Simulation summary

LAK on r2SCAN geometries run on amorphous InZnO_x (In/Zn = 1/1), O atom (bonded to 1 In and 2 Zn; to 2 In and 2 Zn without the defect; 3.00 Å from the defect) at an O vacancy (charge +2; the missing O was bonded to 1 In and 2 Zn; nearest metals Zn at 2.0 Å, Zn at 2.1 Å, In at 2.2 Å, Zn at 3.4 Å and Zn at 3.6 Å) (remark: such values missed their lab check; a learned potential made the glass) finished: NQCC C_Q for ¹⁷O = 3.76 MHz
rev-vdW-DF2 run on single In adatom on hydroxylated monoclinic HfO2(-111), with 2.3 terminal OH and 2.3 bridging OH per nm², adsorption only, no surface reaction (remark: the same calculation in r2SCAN+rVV10 missed its lab check) finished: binding energy relative to the free atom (positive = bound) = 1.37 eV
HISS run on oxygen interstitial close to the amorphous Al₂O₃/amorphous InGaZn₄O₇ interface, 0.3 Å inside a-Al₂O₃ from interface 2, Al coordination number 3 (q = 0) and 3 (q = -2) (remark: one site in one model; shallow levels aren't counted; the defect moves or rebonds away from this site) finished: energetically favored charge state with the Fermi level at the top of the valence band of amorphous InGaZn₄O₇ = 0.00 e, q(EF = E_CBM), a-InGaZn₄O₇ = -2 e
r2SCAN ΔSCF on r2SCAN+rVV10 geometries run on bare (110)-oriented surface of rutile-structured SnO₂, Mo atom (in F5Mo; bonded to 5 F, and to O of the surface) of reacted MoF6 (split into F5Mo (on O and Sn) and F (on Sn)), surface coverage 0.78 nm⁻² (remark: not checked against measurements; other products may be lower; less sure, as electrons probably drifted into a level that the hole pulls down; less sure for a transition metal in a compound) finished: EB(Mo 3d5/2) − EB(Mo 3d5/2 of Mo bonded to 6 F in gas-phase MoF₆) = -3.04 eV, Mo 3d5/2 core-level shift minus its initial-state part, relative to Mo bonded to 6 F in gas-phase MoF₆ = -2.93 eV
r2SCAN+rVV10 on rev-vdW-DF2 geometries run on pristine (001) facet of monoclinic-phase ZrO₂, ordered monolayer of the amine C10H6F17N (R-NH2 → RNH2*, R = 1H,1H,2H,2H-perfluorodecyl), 1.86 molecules/nm², 1 per cell (remark: this kind of calculation missed its lab check; such changes were mostly too negative; the surface may rebuild to a lower form) finished: surface-dipole contribution to the work function change on coating (vacuum-level step, no band bending) = -0.54 eV
CCSD(T)//ωB97X-D3(BJ) run on gas-phase ion-pair formation e⁻ + GaMe(OtBu) → Ga(OtBu)⁺ + CH3⁻ + e⁻ (remark: not checked against measurements) finished: Eth (thermochemical, 0 K) = 9.70 eV
HSE06 run on interstitial C near the interface of SiO2 on Si3N4, 1.3 Å into the amorphous SiO2 from interface 2, bonded to 1 N + 1 O + 1 Si at charge +2, bonded to 1 O + 2 Si at charge -2 (remark: one site in one model; its depth differs with its charge; this method missed its lab check) finished: C1̄3 Fermi contact hyperfine constant A_iso of the most spin-polarized atom, charge state +1 = 120.9 MHz
PBEsol run on TiSi2 in Fddd, randomly placed Zr atoms on Ti sites, 11.9 per 100 lattice sites, or 36% of the Ti sites finished: minimum interatomic distance r_min for Zr-Zr pairs = 3.19 angstrom, shortest Zr–Ti distance = 3.18 angstrom, shortest Zr–Si distance = 2.59 angstrom, minimum interatomic distance r_min for Ti-Ti pairs = 3.17 angstrom, shortest Ti–Si distance = 2.51 angstrom, minimum interatomic distance r_min for Si-Si pairs = 2.48 angstrom
r2SCAN+rVV10//rev-vdW-DF2 run on bond-breaking step that turns adsorbed CH₃CHCH₂ into adsorbed CH₃CCH₂ plus hydrogen adatom on Hf/N-terminated HfN(100) (remark: not checked against measurements) finished: reaction energy with each species adsorbed separately = 0.19 eV
LDA on r2SCAN+rVV10 geometries run on a shorted capacitor of tetragonal (P4mm) BaTiO3 (001) between VN(001) electrodes, 16 cation planes thick, ending in TiO2 below and BaO above, rock-salt VN strained to fit the film, abrupt single-domain model, polarized away from the top interface (remark: not checked against measurements; carriers spilled into the film in r2SCAN+rVV10, so barriers and fields reflect a pinned band edge, not the interface) finished: out-of-plane internal field E_int in the film (positive if parallel to the polarization) = 1.1 MV/cm
r2SCAN run on h-boron nitride, pair made of the hydrogen interstitial and a carbon dopant on a boron site, at the experimental lattice parameters, charge state 0 finished: average Bader charge of 3 N atoms 1.7 Å from the defect center = -1.84 e, average Bader charge of 2 B atoms 2.6 Å from the defect center = 2.22 e, average Bader charge of 4 B atoms 2.7 Å from the defect center = 2.22 e, net Bader charge of one nitrogen atom located 2.7 Å from the centre of the defect = -2.21 e, average Bader charge of 3 B atoms 3.0 Å from the defect center = 2.22 e, net Bader charge of one nitrogen atom located 3.0 Å from the centre of the defect = -2.22 e
r2SCAN with semicore states run on amorphous Ga-Zn oxide (Ga:Zn = 1:5), O atom (bonded to 4 Zn at 1.94 to 2.09 Å), defect-free, quenched sample 3 (remark: such values missed their lab check; a learned potential made the glass) finished: NQCC C_Q for ¹⁷O = -2.56 MHz
rev-vdW-DF2 run on CCHCHCHCHC adsorbate on Ir(100) finished: minimum adsorbate–surface C–Ir distance = 2.09 angstrom, max. C-C bond length (adsorbate) = 1.51 angstrom
rev-vdW-DF2 run on hydroxylated (101) face of α-cristobalite SiO₂ with 4.9 OH nm⁻² present as single silanols, band of the antisymmetric deformation of CH3 bonded to Al (4 modes per cell) at the reacting site after the step O-SiMe3* + AlMe3 → O-AlMe2* + SiMe4 (earlier: SiMe3(NMe2) binds at O-H and loses NMe2 as HNMe2), computational cell 1.6 nm² in area (remark: not checked against measurements; the product may have lower forms) finished: absolute IR intensity A per cell (E-field perpendicular to the surface) = 2.3 km/mol
detailed balance with unit sticking on optB88-vdW//rev-vdW-DF2 run on Al(Me-amd)Cl₂ on Al₃Sc(111), mixed Al/Sc termination, Me-amd: N,N'-dimethylacetamidinate (remark: the same calculation in rev-vdW-DF2 missed its lab check on binding energies; a pose with a barely broken bond is lower; some starts fell apart, so it may be short-lived) finished: log10(kd/s⁻¹) for desorption at 200 °C = 2.7
r2SCAN+rVV10 on rev-vdW-DF2 geometries run on Ta(110) (clean surface), ordered monolayer of the phosphonic acid C11H26NO3P (R-PO(OH)2 → RPO3H* + ½ H2, R = 11-aminoundecyl), 3.72 molecules/nm², 2 per cell (remark: not checked against measurements) finished: per-molecule reaction energy ΔEr (from the uncoated surface and gaseous reactant, ΔEr < 0 favorable) = -4.28 eV, work function Φ of the uncoated substrate = 5.00 eV
DD-PBE0 on HSE06 geometries run on diamond (carbon), pair made of tin on a lattice site and magnesium on a lattice site, charge +2, spin 1, about C3v symmetry, nucleus: C with 4 C at 1.50 to 1.55 Å, 1.5 Å from the atom with the most spin, mean of 3 alike (remark: probably depends on the cell's size) finished: ¹³C Fermi contact term a = -4.16 MHz, dipolar ¹³C hyperfine coupling constant T (A∥ = a_iso + 2T) = 0.72 MHz, Voronoi atomic spin population ρ = 0.004 electrons
HSE06 run on 4H-silicon carbide, pair made of an aluminum dopant on a silicon site and an aluminum dopant on a silicon site, 4H polytype, charge 0, spin 1, on the quasi-cubic site of Si and the quasi-cubic site of Si, about Cs symmetry, nucleus: Si with 4 C at 1.84 to 1.89 Å, 1.84 Å from the atom with the most spin (remark: the ground state is unsure; probably depends on the cell's size; the isotropic part lacks core polarization) finished: eigenvalue of A(²⁹Si) closest to zero = 14.0 MHz, ²⁹Si A-tensor principal component of second-largest magnitude = 15.9 MHz, largest-magnitude principal value of the ²⁹Si hyperfine tensor = 16.0 MHz
HSE06 run on HfZrO4 in Pc, Rh on Hf's site, net spin 0 μB at charge -1 and 1 μB at charge -2 (remark: the host also self-traps holes; such values missed their lab check) finished: emission linewidth at 0 K for hole capture by the -2 charge state = 0.53 eV
RPBE//rev-vdW-DF2 run on bond-breaking step that turns adsorbed CHC(C)N into adsorbed CHCC plus nitrogen adatom on Co/Si-terminated CoSi₂(110) finished: energy barrier for the surface reaction from the adsorbed initial state = 1.36 eV
LAK on r2SCAN geometries run on amorphous InZnO_x (In/Zn = 5/1), O atom (bonded to 4 In at 2.09 to 2.39 Å) (the higher in coupling of 2 such), undefected host, quenched structure no. 3 (remark: such values missed their lab check; a learned potential made the glass) finished: NQCC C_Q for ¹⁷O = 2.22 MHz
PBEsol run on β-Si₃N₄(0001) with surface densities of 6.0 nm⁻² for NH₂ and 6.0 nm⁻² for NH, band of the antisymmetric N-H stretch of hydrogen-bonded NH2 bonded to Hf and Si (one mode per cell) at the reacting site before the step N-HfCl3* + N2H4 → N-HfCl2(NHNH2)* + HCl (earlier: HfCl4 binds at N-H and loses Cl as HCl), computational cell 1.5 nm² in area (remark: such values missed their lab check in r2SCAN+rVV10) finished: wave number (harmonic) = 3322 cm^-1
r2SCAN run on H-passivated Si(111) (one H per top Si) with 3.5 per nm² of supplementary H, recoil ejection of H from the surface, outermost H atom with 1 H-Si bond to the surface, recoil along the outward surface normal, 1.15 nm² cell, 0 K (remark: Bader's method divides the host's own bonds unreliably) finished: pre-recoil average Bader net charge of the silicon atoms bonded to it = 1.36 e
r2SCAN run on OsAl in Pm3̄m, freestanding NW (wire axis ∥ [110], D = 0.8 nm), 16-atom Al₈Os₈ repeat unit, axial transport at 300 K, atomic-sphere projection (remark: partly reconstructed from the ideal cut; magnetic here, unlike the bulk, perhaps spuriously; functionals differ widely on its moments; its moments gain little, and may vanish with more k-points) finished: G_undercoordinated/G_total (ballistic) = 97.0 %
binary-encounter-Bethe (BEB) theory on G0W0 levels//ωB97X-D3(BJ) run on gaseous RuO2I2, name: diiododioxoruthenium (remark: not checked against measurements) finished: total electron-impact ionization cross section at 70 eV = 18.0 Å², total electron-impact ionization cross section at 100 eV = 17.2 Å², total electron-impact ionization cross section at 200 eV = 13.5 Å², total electron-impact ionization cross section at 500 eV = 7.94 Å², total electron-impact ionization cross section at 1000 eV = 4.81 Å²
r2SCAN-D4/SMD//B3LYP-D4 with no outer waters run on reaction [TeO(OH)₂(H₂O)] + C₆H₈O₇ ⇌ [Te(C₆H₆O₇)(OH)₂(H₂O)] + H₂O in aqueous solution, ligand, in any protonation state: citrate (remark: not checked against measurements, and ωB97M-V/SMD's mean absolute error on binding constants is 9.3 log units) finished: log_10 K (25 °C) = 5.5
r2SCAN run on a-In–Ga–Zn–O with cation ratio In:Ga:Zn = 3:1:1, Ga atom (with a share of the trapped electrons; neighbours O at 1.90, 1.91, 2.09 and 2.21 Å; nearest metal In at 2.65 Å; 1.59 Å from the defect) at an O vacancy (charge 0; the missing O was bonded to 1 In and 2 Ga; nearest metals In at 1.5 Å, Ga at 1.6 Å, Ga at 2.4 Å, Zn at 2.7 Å and In at 3.4 Å) (remark: not checked against measurements; a learned potential made the glass; with the core hole its sign may differ) finished: Ga 1s binding energy shift in the initial-state approximation, relative to the Ga mean in the pristine film = 0.60 eV, initial-state Ga 1s core-level binding energy shift relative to the same atom in the defect-free structure = 0.45 eV
LAK on r2SCAN geometries run on amorphous InGaO_x (In/Ga = 2/1), In atom (bonded to 5 O; 2.83 Å from the defect) at interstitial H (charge -1; as a hydroxyl; nearest metals In at 2.6 Å, In at 2.6 Å, In at 2.8 Å, In at 2.9 Å and In at 3.3 Å) (remark: such values missed their lab check, which had only other elements; a learned potential made the glass; metals trap two of the electrons, and in HSE06 such forms are almost never as stable as charge +1) finished: ¹¹⁵In quadrupolar coupling constant C_Q = 152 MHz
r2SCAN run on tetragonal WSi₂(110) ∥ 3C-SiC(111) (Si-terminated) coincidence interface with Co on an Si site, 0.71 nm² of interface per solute atom, surface cell ratio 4:9, relative rotation 0.2°, residual SiC strain -1.7% / -2.5% (remark: not checked against measurements; an idealized interface, with no sites tried inside the SiC; may not be fully relaxed; includes a transfer of charge that parted faces wouldn't have) finished: energy of segregation to the SiC free surface created by fracture, from a substitutional site in bulk WSi₂ (negative if exothermic) = 0.06 eV
r2SCAN+rVV10//rev-vdW-DF2 run on HCl adsorbed on a silicon-terminated Mo₃Si(110) slab precovered with 11.8 oxygen atoms per nm², slab area 1.35 × 10⁻¹⁴ cm² per cell (remark: the same calculation in rev-vdW-DF2 missed its lab check on clean surfaces; the surface itself rearranges; an adsorbed state may be short-lived; the layer has a lower arrangement that the search missed) finished: adsorption energy, with more negative values meaning stronger binding = -0.50 eV, adsorption energy penalty vs. the clean surface (positive = weaker binding) = -0.18 eV
PBEsol run on vanadium at the Σ5 (210)[001] symmetric tilt grain boundary in bcc molybdenum, one solute per 0.89 nm² of boundary area (remark: only its sign in r2SCAN was checked against measurements; the fracture surfaces are metastable) finished: free-surface minus interface segregation energy per solute atom (Rice-Wang, negative = embrittling), with the most stable site on either fracture surface = -0.08 eV
PBEsol on HSE06 geometries run on zircon (ZrSiO₄), pair made of the oxygen vacancy and a lanthanum dopant on a zirconium site, charge -2, spin 1/2, about Cs symmetry, nucleus: Zr with 7 O at 2.13 to 2.32 Å, with the most spin finished: Voronoi atomic spin population ρ = 0.402 electrons